P-3m1 Ta2C(01-11) on Fm-3m Au(100) by r2SCAN+rVV10 => W_sep 3.26 J m-2, minimum interfacial distance 2.26 Å, V_CPD -0.701 eV
Si₃N₄(11-20) [P6₃/m]/ZnSnP₂(101) [I-42d] interface, lattice match 2 by r2SCAN+rVV10 with HSE06 band edges => valence band offset E_v(Si₃N₄) − E_v(ZnSnP₂) -2.56 eV, conduction band offset E_c(Si₃N₄) − E_c(ZnSnP₂) 1.51 eV
BeTe(110) covered by Sn by r2SCAN with HSE06 band edges (remark: this method failed a lab check: a barrier's change between two contacts on one III–V crystal; this method failed a lab check: a barrier's change between two nitrides or other such compounds on Si or Ge) => n-SBH 1.63 eV, p-SBH 0.779 eV
Pbcn Mo2C(010) on Pm-3n V3Si(110) by r2SCAN+rVV10 => W_sep 6.05 J m-2, minimum interfacial distance 1.95 Å, V_CPD 0.483 eV
CsBr(110) [Pm-3m]/BaSnO₃(100) [Pm-3m] interface by r2SCAN+rVV10 with HSE06 band edges => valence band offset E_v(CsBr) − E_v(BaSnO₃) -0.308 eV, conduction band offset E_c(CsBr) − E_c(BaSnO₃) 2.67 eV
SrS(100) [Fm-3m]/RbH(100) [Fm-3m] interface by r2SCAN+rVV10 with HSE06 band edges => valence band offset E_v(SrS) − E_v(RbH) 0.752 eV, conduction band offset E_c(SrS) − E_c(RbH) 0.267 eV
Pr₃Rh₂Tl₃ (space group P-62m) by r²SCAN => cell volume per atom 25 Å3/atom
Bi₃Nb/Al₂O₃ by r²SCAN (remark: a learned potential made the glass) => separated-electrode WF 4.07 eV, W_sep (unrelaxed) 0.167 J m-2
TaN(100) [Fm-3m] covered by ScAs(100) [Fm-3m] by r2SCAN+rVV10 => W_sep 1.48 J m-2, minimum interfacial distance 2.24 Å, V_CPD 1.24 eV
Pd(111) on ZnO(10−10) by r2SCAN+rVV10 with HSE06 band edges => n-SBH 0.651 eV [observed: Pd on ZnO: Schottky barrier for electrons 0.68 eV (300 K, n-type)]
ZnS(0001)B [P6₃mc] [4H polytype] covered by C(111) [Fd-3m], lattice match 2 by r2SCAN+rVV10 => minimum interfacial distance 1.84 Å
Mg₂Sn(111) [Fm-3m] covered by LaSe(100) [Fm-3m] by r2SCAN+rVV10 (remark: this method failed a lab check: work of separation) => W_sep 0.876 J m-2